HSE06//r2SCAN+rVV10 gives α-cristobalite SiO$_2$(101) carrying 4.9 Q3 silanols per nm², with 2.5 OH per nm² exchanged for F (1.63 nm² cell) a shift of the vacuum level from the unmodified surface, relative to the potential deep in the slab of 0.42 eV. r2SCAN predicts that the (012) TB in monoclinic HfO$_2$ (remark: from thin grains and few k-points, so it can be tenths of an eV off; a lower structure may exist; may depend on the cell's size; the boundary is a wide layer) has a computed E$_{gap}$ of 4.63 eV. ωB97M(2)//PBE0-D3(BJ) gives the gas-phase reaction SeH(hmds) → Se + SiMe3(NHSiMe3) (hmds: bis(trimethylsilyl)amido) (remark: not checked against measurements; the products need a change of spin) an enthalpy of activation at 298 K (one step) of 139.8 kJ/mol. ωB97X-D3(BJ) predicts that gaseous SiHFCl (name: chlorofluorosilyl radical) has a charge on the Si atom from Hirshfeld population analysis (HPA) of 0.36 e, a charge on the H atom from Hirshfeld population analysis (HPA) of -0.05 e, a charge on the F atom from Hirshfeld population analysis (HPA) of -0.20 e, a charge on the Cl atom from Hirshfeld population analysis (HPA) of -0.11 e, a Si Hirshfeld spin population of 0.74 and a H Hirshfeld spin population of 0.09. binary-encounter-Bethe (BEB) theory on Hartree-Fock orbitals with an ωB97M-V threshold gives gaseous WHCl3 (name: trichlorohydridotungsten) (remark: not checked against measurements; Hartree-Fock's electronic state may differ from DFT's) a maximum of the total ionization cross section σ$_{ion}$(E) for electron collisions of 13.9 Å² and an electron energy E$_{max}$ at peak ionization cross section of 72 eV. r2SCAN+rVV10 predicts that the reaction La-O + HF → La-F + H-O of one molecule with one La-O bond in glassy LaAlO$_3$ (at one 2.59 Å bond picked as typical, with the attacked La bonded to 7 O, and the leaving O to 1 Al and 3 La at angles of 92°, 99° and 102° to the bond) (remark: a learned potential made the glass; other bonds change too; the molecule falls apart with no barrier) has a zero-point energy correction to the reaction energy (relative to the free gas and the empty glass) of 0.11 eV. HSE06 ΔSCF on r2SCAN geometries gives the nearest metal to an H on metal at an O vacancy holding one H (charge -1; with two electrons trapped on metals) in amorphous InGaZnO4 (remark: not checked against measurements; a learned potential made the glass; without the cell's charged background, about 0.2 eV higher per unit of positive charge; some sites may ionize in a larger cell; some sites include a lasting rearrangement of the glass; most sites are probably less stable than at charge +1) a mean shift in Zn 2p core-electron binding energy (ΔCEBE) across 15 sites where the atom is zinc, measured from that element's average in the defect-free film of 0.13 eV, a min. ΔBE(Zn 2p) (15 Zn sites, vs. mean Zn BE of the defect-free film) of -0.17 eV, a ΔBE(Zn 2p) relative to the Zn mean in the defect-free film (max of 15 Zn sites) of 0.53 eV, a mean core-level binding-energy shift ΔE$_B$ of Zn 2p (12 sites bonded to 3 O and 1 H, zero at the Zn average of the defect-free film) of 0.14 eV and a mean core-level binding-energy shift ΔE$_B$ of Zn 2p (3 sites bonded to 4 O and 1 H, zero at the Zn average of the defect-free film) of 0.08 eV. PBEsol gives the surface step with line direction [001] on the (110) plane of ruthenium monoaluminide (space group Pm-3m) (unreconstructed, one layer high, from the vicinal (320) surface with terraces 10.5 Å wide, second lowest-energy edge termination in PBEsol at midway chemical potentials, whose least coordinated atom is Ru with 8 neighbours, with 0.5 fewer Al atoms per period than the crystal and its terraces would have, for the Ru atom with 11 neighbours within 3.09 Å) a displacement u$_⊥$ from the bulk lattice site (normal to the vicinal plane, positive outwards) of 0.10 Å, an average bond length change relative to bulk of 0.1 % and a centre of the occupied d band (ε$_d$ − E$_F$) of -2.09 eV. HISS predicts that a Si dangling bond (backed by two Si and one Ge) near the interface of SiO2 on Si0.5Ge0.5(001) strained to Si (0.8 Å into the Si0.5Ge0.5 from interface 2, total charge 0, reaction: Si• + H2O → Si-OH + H) (remark: one path at one site in one model; the bonds that change differ from those named; the released atom ends up bonded, not free; an end point may not be fully relaxed; not checked against measurements) has a relative energy of the initial state (zero: separated neutral dangling bond and H$_2$O gas molecule) of 0.28 eV, an energy of the transition state with respect to the neutral dangling bond plus free H$_2$O of 1.50 eV and a final-state energy relative to the isolated neutral dangling bond and gas-phase H$_2$O of -0.18 eV. r2SCAN predicts that a Zn atom (bonded to 4 O; 2.53 Å from the defect) at interstitial H (charge -1; as a hydroxyl; nearest metals Zn at 2.3 Å, Zn at 2.5 Å, Zn at 2.6 Å, In at 2.7 Å and Zn at 3.0 Å) in amorphous indium zinc oxide with an atomic In:Zn ratio of 1:3 (remark: such values missed their lab check; a learned potential made the glass; it may ionize in a larger cell; metals trap two of the electrons, and in HSE06 such forms are almost never as stable as charge +1) has a ⁶⁷Zn quadrupole coupling C_Q (eQV_zz/h) of 20.9 MHz and an electric-field-gradient (EFG) asymmetry η of 0.30. CCSD(T)//ωB97X-D3(BJ) predicts that gaseous SbI (name: antimony monoiodide) (remark: not checked against measurements) has a VIE of 7.93 eV, an adiabatic ionization energy (AIE) of 7.97 eV and an adiabatic EA of 1.66 eV. r2SCAN+rVV10 on r2SCAN geometries predicts that one impact of a neutral 4 eV Xe atom on adsorbate-free Pt(111) (incident at 45° from the normal, on a line that passes 1.17 Å from Pt at the top and 1.94 Å from Pt at the top, slab at 0 K, at the moment of the greatest force on the projectile) (remark: not checked against measurements; one trajectory, not a mean) has a potential energy change ΔE$_{pot}$ from the resting slab and far-off projectile of 1.49 eV.